Simulation summary

PBEsol on HSE06 geometries predicts that H at an interstitial site paired with a W-for-Hf substitution (Hᵢ–W_Hf) in baddeleyite-type HfO₂ (charge -1, spin 1, about C1 symmetry, nucleus: H with 1 W at 1.64 Å, part of the defect, 1.64 Å from the atom with the most spin) has an isotropic hyperfine constant a of the ¹H nucleus of -31.9 MHz, an electron–nuclear dipolar coupling A_dip of ¹H (A∥ = A_iso + 2A_dip) of 9.59 MHz and a spin density integrated over the atom's Voronoi cell of 0.080 electrons.